Computed values

At the DFT (PBEsol) level, Nb4SnC2P in #187 shows a Hill shear modulus of 108.0 GPa, an isotropic Young's modulus in the Voigt–Reuss–Hill (VRH) scheme of 274.7 GPa, an elastic stiffness coefficient c11 of 323.5 GPa, an elastic stiffness coefficient c12 of 104.2 GPa, an elastic stiffness coefficient c13 of 158.4 GPa and an elastic stiffness coefficient c33 of 320.2 GPa.